Calculated properties

- LaCu$_{6}$Au$_{6}$ (Immm, orthorhombic): r2SCAN unscreened plasma energy of free electrons 4.76 eV, least unscreened plasma energy over polarisations 3.92 eV, plasmonic quality −ε1/ε2 at 633 nm 0.71, sunlight absorbed by an opaque piece 31 %, daylight through a 10 nm film 32 %, width of hyperbolic range 0.00 eV
- MnSnF$_{4}$ (P$\bar{1}$, triclinic): HSE06 calculated band gap 4.3 eV
- Sr$_{5}$Rh$_{2}$Ag (I4/mcm, tetragonal): r2SCAN plasma frequency 2.18 eV, rms Fermi velocity 2.89 ×10⁵ m/s, resistivity times mean free path 32.0 ×10⁻¹⁶ Ω m², lowest plasma frequency 2.11 eV, highest plasma frequency 2.33 eV, resistivity times mean free path along best axis 27.4 ×10⁻¹⁶ Ω m²
- Cs2NaPu3O12 (R-3m): r2SCAN shifted to the HSE06 gap calculated onset above band gap 0.43 eV, onset of direct absorption at 10 per μm 3.02 eV, direct absorption at 589 nm 0.00 per μm, efficiency of an ideal solar cell 0.5 μm thick by direct absorption 6.1 %
- TiRhAu$_{2}$ (P4/nmm, tetragonal): r2SCAN (remark: metallic, and in good metals electrons carry most of the heat) bulk over shear modulus 3.24, longitudinal sound speed 4.19 km/s, transverse sound speed 1.96 km/s, mean sound speed 2.21 km/s, Debye temperature 261 K, minimum lattice thermal conductivity 0.71 W/(m K)
- Sr$_{2}$PtZn (Amm2, orthorhombic): r2SCAN volume 29 Å³ per atom
- NaSbTeO$_{6}$ (P$\bar{3}$1c, trigonal): r2SCAN+SOC valence spin splitting 0.00 meV, valence spin splitting coefficient α 0.00 eV Å, conduction spin splitting 0.00 meV, conduction spin splitting coefficient α 0.00 eV Å
- C$_{30}$H$_{22}$Cl$_{4}$CuN$_{8}$O$_{4}$ (P$\bar{1}$, triclinic): r2SCAN+rVV10 distance to the next valence band of its spin 0.22 eV, distance to the valence top of the other spin 0.06 eV
- Y3RuAl3 (C2/m): r2SCAN states at the Fermi level per eV per atom of its element (Y 4d) 0.78, states at the Fermi level per eV per atom of its element (Ru 4d) 0.54, states at the Fermi level per eV per atom of its element (Al 3p) 0.38
- Zr$_{2}$NiGa$_{2}$ (C2/m, monoclinic): r2SCAN volume 17 Å³ per atom
- BiMnIn$_{2}$S$_{6}$ (P2$_{1}$/m, monoclinic): r2SCAN+rVV10 electrons per atom (filled shells, Bi 6s) 1.9, band centre from the valence band top (filled shells, Bi 6s) -9.86 eV, electrons per atom (filled shells, Bi 6p) 2.2, electrons per atom (filled shells, Mn 3d) 5.3, band centre from the valence band top (filled shells, Mn 3d) -2.54 eV, electrons per atom (filled shells, In 5s) 0.9
- KTl2BiCl6 (R3): r2SCAN+rVV10 shifted to the HSE06 gap refractive index at long wavelengths 1.92, electronic permittivity 3.67, refractive index at 589 nm 1.97, birefringence at long wavelengths 0.030, birefringence at 589 nm 0.033, Abbe number 22
- Sr$_{2}$TeSe (R3m, rhombohedral): HSE06 calculated least direct gap 3.11 eV, calculated band gap with spin-orbit coupling 2.29 eV, calculated least direct gap with spin-orbit coupling 2.85 eV
- ZrGa$_{2}$Al (P4/mmm, tetragonal): r2SCAN states at the Fermi level 0.40 per eV per atom
- CaTiAs (P4/nmm, tetragonal): r2SCAN elastic constant (C11) 134 GPa, elastic constant (C12) 60.0 GPa, elastic constant (C13) 32.7 GPa, elastic constant (C33) 107 GPa, elastic constant (C44) 50.3 GPa, elastic constant (C66) 75.5 GPa
- HfTaC2 (P4/mmm): r2SCAN unscreened plasma energy of free electrons 6.72 eV, least unscreened plasma energy over polarisations 6.58 eV, lowest plasmon 22.47 eV, sunlight absorbed by an opaque piece 44 %, daylight through a 10 nm film 57 %, width of hyperbolic range 0.00 eV
- LaW$_{2}$B$_{6}$ (Immm, orthorhombic): r2SCAN mean Bader charge (La) 1.51 e, mean Bader charge (W) 0.99 e, mean Bader charge (B) -0.58 e
- RbThTe$_{2}$Cl (P2$_{1}$/m, monoclinic): r2SCAN+rVV10 electron density of states mass 1.7 m_e, effective density of conduction states at 300 K 5.5e+19 per cm³, distance to the next conduction band 0.29 eV, hole mass 1.5 m_e, hole density of states mass 1.9 m_e, effective density of valence states at 300 K 6.7e+19 per cm³
- LaIn$_{2}$AlS$_{6}$ (C2/c, monoclinic): r2SCAN+rVV10 shifted to the HSE06 gap refractive index at long wavelengths 2.37, electronic permittivity 5.60, refractive index at 589 nm 2.51, birefringence at long wavelengths 0.066, birefringence at 589 nm 0.057, Abbe number 12
- Yb$_{5}$Ru$_{19}$P$_{12}$ (P$\bar{6}$2m, hexagonal): r2SCAN states at the Fermi level per eV per atom of its element (Yb 5d) 0.32, states at the Fermi level per eV per atom of its element (Yb 4f) 2.81, states at the Fermi level per eV per atom of its element (Ru 4d) 0.81, states at the Fermi level per eV per atom of its element (P 3p) 0.15
- C$_{12}$H$_{12}$CoN$_{8}$O$_{2}$ (P2$_{1}$/c, monoclinic): r2SCAN+rVV10 volume 9 Å³ per atom
- C16H14MnN3O4 (P-1): r2SCAN+rVV10 formation energy -0.2 eV per atom
- Na2Y2UTe6 (C2/m): r2SCAN+rVV10 sizes of spin moments (with spin-orbit coupling, U) 2.02 μB
- Cs$_{2}$Y$_{2}$PaSe$_{6}$ (C2/m, monoclinic): r2SCAN+rVV10 electrons per atom (filled shells, Se 4p) 4.7, band centre from the valence band top (filled shells, Se 4p) -3.06 eV